DFT results

amorphous In-Zn oxide (In:Zn = 1:3), metal atom (of those within 4 Å) whose 1s level changes most at interstitial H (charge +1) | HSE06 on r2SCAN geometries (remark: such values missed their lab check, which had only other elements; a learned potential made the glass; some sites include a lasting rearrangement of the glass) | mean absolute ¹¹⁵In NQCC (C_Q) for 6 sites occupied by In 214 MHz | smallest ¹¹⁵In NMR quadrupolar coupling magnitude C_Q among 6 sites where the atom in question is indium 36 MHz | ¹¹⁵In nuclear quadrupole coupling constant C_Q (absolute value, maximum over 6 indium sites) 312 MHz | 1σ spread in the magnitude of C_Q(¹¹⁵In) across 6 In sites 97 MHz | site-averaged magnitude of C_Q for ¹¹⁵In coordinated to 5 O (3 sites) 242 MHz | site-averaged magnitude of C_Q for ¹¹⁵In coordinated to 6 O (3 sites) 187 MHz
amorphous In2O3, metal with a share of the trapped electrons at an O vacancy (charge 0) | r2SCAN (remark: such values missed their lab check, which had only other elements; a learned potential made the glass; most sites may ionize in a larger cell; some sites aren't minima in HSE06; some sites include a lasting rearrangement of the glass) | site-averaged magnitude of C_Q for ¹¹⁵In coordinated to 5 O (11 sites) 170 MHz